Simulation summary

Within GGA-PBEsol, MnKTe2 (space group I-4m2, tetragonal) is found to have a net moment of 1.00 μB per atom. Within r²SCAN+SOC, Rh4MoZr5 (space group P4/mmm, tetragonal) is found to have a volume of 17.8 Å³ per atom. Ni substituting for Be in wurtzite BeO (space group P63mc) (1 in 36) was studied in r²SCAN+rVV10 (remark: doubtful: the run may have ended in a false, metastable or unconverged electronic or spin state), where its calculated widest gap near the Fermi level equals 3.829 eV and its calculated gap between filled and empty levels equals 0.000 eV. Measurements on undoped BeO (P63mc) find a band gap of 10.6 eV. Within r2SCAN meta-GGA, a neutral chromium vacancy in GaCr2C (space group R-3m, rhombohedral) (cell size N_atoms = 28) (remark: doubtful) is found to have a density of states within about 0.4 eV of the Fermi level of 0.593 states/eV per atom, a spin polarisation near the Fermi level of 28.28 %, a net spin moment of the cell of 9.83 μB and a largest spin moment on one atom of 1.955 μB. Within r2SCAN meta-GGA, a silicon-on-tin substitution (5-fold site) in Sn3AuPd4Ba2 (space group P-4m2, tetragonal) (16.7% Si substitution) is found to have a lattice constant a of 4.722 Å, a lattice constant c of 10.53 Å, a mean distance from the doped site to its 5 nearest neighbours of 2.395 Å and a change in volume per atom of -2.681 %. Bi substituting for Ge in α-PbO2-type GeO2 (space group Pbcn) (1 in 8) was studied in vdW-DF2 (remark: doubtful), where its net spin moment of the cell equals 0.256 μB and its largest spin moment on one atom equals 0.048 μB. Within GGA-PBEsol, a neutral titanium-on-aluminum antisite (next to 8 Al and 4 Mo) in Al5MoTi2 (space group P4/mmm, tetragonal) (32-atom host supercell, chemical potentials taken from the elemental phases) is found to have a defect formation energy of -0.46 eV. Within vdW-DF2, a boron-on-carbon substitution (site 2 of 2) in AuTa4C3 (space group P63/mmc, hexagonal) (5.56% B substitution) is found to have a density of states within about 0.4 eV of the Fermi level of 0.389 states/eV per atom.